Within revPBE, TlBiSe2 in R-3m (+2% (0001) biaxial strain, out-of-plane dimension fixed) is found to have a strain energy of 5.901 meV atom⁻¹ and a half-trace of the in-plane stress tensor (compression negative) of 1.440 GPa. Within DFT (PBEsol), La2ZnTiO6 in Fm-3m is found to have an electron effective mass m* of 0.59 m0.